First-principles data

Within LDA, a (110) slab of A15 Nb3Te is found to have a workfunction of 4.2 eV.
A (114) slab of La2Pd3Cd in Pnma was studied in r2SCAN, where its workfunction equals 3.3 eV.
Within r2SCAN, the (110) surface of Ca2PbGe2 in P4/mbm is found to have a workfunction of 3.5 eV.
A (100) slab of Th4Ru7Sb6 in Im-3m was studied in r²SCAN+rVV10, where its workfunction equals 2.8 eV.
A (011) slab of Hf3AuN in Cmcm was studied in r2SCAN, where its workfunction equals 3.7 eV.
A (112) slab of YRhCd2 in Cmcm was studied in r2SCAN, where its workfunction equals 3.8 eV.
Within r2SCAN, a (150) slab of BiCuPtS2 in Cmc21 is found to have a workfunction of 5.0 eV.
Within r2SCAN, the (010) surface of ThSi in Pnma is found to have a workfunction of 2.9 eV.
A (102) slab of Tb2Pd5Ge2 in P4/mmm was studied in r2SCAN, where its workfunction equals 4.2 eV.
A (105) slab of GdAl4 in Imma was studied in r2SCAN, where its workfunction equals 4.0 eV.
A (211) slab of Mo3Ir in Pm-3n was studied in r2SCAN, where its workfunction equals 4.5 eV.
The (11-20) surface of CoPtO2 in R-3m (no spin) was studied in r2SCAN, where its workfunction equals 4.6 eV.